{"formula": "indium monoantimonide", "case": "Bi-on-Sb substitution, 1 of 16 replaced", "xc": "vdW-DF3-opt1", "substitution energy [eV]": 0.29}